{"compound": "AcCuF6 (actinium copper fluoride)", "space_group": "C2/m", "system": "pressurized to 2.5 GPa", "method": "r2SCAN", "V/N [Å3/atom]": 12.4}
{"compound": "ZnFeSb (zinc iron antimonide)", "space_group": "P4/nmm", "method": "LDA", "near-Fermi-level density of states (DOS, window half-width ≈ 0.2 eV) [states/eV per atom]": 0.706}
{"compound": "WSSe", "space_group": "P-3m1", "system": "-0.8% biaxial strain in the (0001) plane", "method": "rev-vdW-DF2", "E(ε) − E(0) [meV atom⁻¹]": 2.274, "avg. in-plane stress (+ = tension) [GPa]": -2.109}
{"compound": "LaAu3Ge (lanthanum gold germanide)", "space_group": "Cm", "method": "BEEF-vdW", "remark": "doubtful: it relaxed to a cell whose proportions differ from the given one's by over 8%", "near-Fermi-level density of states (DOS, window half-width ≈ 0.2 eV) [states/eV per atom]": 0.408}
{"compound": "PtTe5 (platinum telluride)", "space_group": "P2/m", "method": "PBEsol", "heat of formation [eV/atom]": -0.18}
{"compound": "Zn2STe", "space_group": "P3m1", "system": "under biaxial strain of +1.2% in the (11-20) plane", "method": "r2SCAN", "E(ε) − E(0) [meV atom⁻¹]": 2.443, "avg. in-plane stress (+ = tension) [GPa]": 1.351}
{"compound": "Hg5S3SeTe", "space_group": "R3m", "method": "PET-OMat-S (machine-learned potential)", "V/N [Å3/atom]": 29.6}
{"compound": "Hf2TiRu3Fe3Sn3", "space_group": "Imm2", "method": "PBEsol", "heat of formation [eV/atom]": -0.44}
{"compound": "Cs2HgGeCl6", "space_group": "Fm-3m", "method": "PBEsol", "remark": "without LO-TO splitting", "maximum zone-center phonon frequency (no LO-TO splitting) [cm-1]": 236}
{"compound": "PbZnSnTe3 (lead zinc tin telluride)", "space_group": "Imm2", "method": "MACE-MPA-0 (machine-learned potential)", "V/N [Å3/atom]": 30.7}
{"compound": "TiTaInC (titanium tantalum indium carbide)", "space_group": "P6_3mc", "method": "HSE06", "calculated energy band gap [eV]": 0.00}
{"compound": "K2LaYTe4 (potassium lanthanum yttrium telluride)", "space_group": "P2/m", "method": "PBEsol", "bulk modulus B [GPa]": 28}